We ran DFT-PBE on InBN2 (space group P-4m2) and found that its average electron effective mass is 0.14 mₑ. When SnGeSSe (space group No. 26) is calculated with rev-vdW-DF2 (remark: doubtful), the average electron effective mass is 0.30 mₑ. When Cd2Zn3S4Se (space group No. 160) (-1.2% biaxial strain in the (0001) plane) is calculated with DFT-PBE, the average electron effective mass is 0.12 mₑ. When cadmium mercury zinc sulfide (CdHgZn6S8) (space group No. 156) is calculated with DFT (LDA), the average electron effective mass is 0.14 mₑ. When indium scandium oxide (InScO3) (space group No. 155) is calculated with DFT-PBE, the average electron effective mass is 0.35 mₑ. When PbSi2N4 (space group No. 6) is calculated with DFT-PBE, the average electron effective mass is 0.37 mₑ. We ran mBJ on lead tin titanium oxide (Pb2SnTiO6) (space group No. 123) (remark: doubtful) and found that its average electron effective mass is 0.95 mₑ. We ran GLLB-SC on Ca2PI (space group R-3m) (+1.2% uniaxial strain along [11-20]) (remark: doubtful) and found that its average electron effective mass is 0.49 mₑ. When GeC3O8 (space group C2) (+3% biaxial strain in the (001) plane) is calculated with DFT-PBEsol, the average electron effective mass is 0.88 mₑ. We ran DFT-PBEsol on Zr2GeO6 (space group No. 164) and found that its average electron effective mass is 1.04 mₑ. We ran DFT-PBE on HfSiC2 (space group No. 160) (remark: doubtful) and found that its average electron effective mass is 0.64 mₑ. When tin disulfide (space group No. 87) (-1.5% uniaxial strain along [001]) is calculated with DFT (LDA), the average electron effective mass is 0.17 mₑ.